According to r2SCAN on HSE06 geometries, N on O's site next to interstitial H in HfO2 in Pca21 (charge -1, spin 1/2, on the O site with 3 Hf at a mean 2.10 Å, about C1 symmetry, nucleus: Hf with 7 O at 2.06 to 2.26 Å, with the most spin) (remark: this charge is never the stable one; the electron may be partly the host's own) has an atomic spin population (Voronoi partitioning) of 0.248 electrons.
At the r2SCAN on HSE06 geometries level, a complex of S substituting for C and B substituting for C (S<sub>C</sub>–B<sub>C</sub>) in 4H-silicon carbide in P6<sub>3</sub>mc (4H polytype, charge 0, spin 1/2, on the hexagonal site of C and the quasi-cubic site of C, about C1 symmetry, nucleus: Si with 3 C at 1.84 Å and 1 S at 2.28 Å, with the most spin) (remark: probably depends on the cell's size) shows an atomic spin population (Voronoi partitioning) of 0.225 electrons.